Computed values

MoRu6 (space group C2/m), -2.4% biaxial strain in the (001) plane by r2SCAN meta-GGA => distance from Mo to its farthest first-shell neighbor 2.748 Å, out-of-plane strain normal to (001) 2.194 %